Formula; Case; Functional; Remark; Log10 of the equilibrium fractional coverage by the intact molecule, ignoring reactions (250 °C)
amorphous SiO2 with 4.1 OH per 100 Å² of surface; "trimethylaluminium adsorbed on a full inhibitor layer of bis(dimethylamino)dimethylsilane (bound by SiMe2(NMe2)2 + H* → SiC4H12N* + C2H7N; 2.1 per nm²), less one molecule per cell,, 1.45 nm² cell, gas at 10 Pa"; transition-state theory on rev-vdW-DF2//r2SCAN+rVV10; "not checked against measurements; one patch of a glass that a learned potential made; the reference layer relaxed to a lower form; the slab has a lower form; with estimated vibrations"; -4.0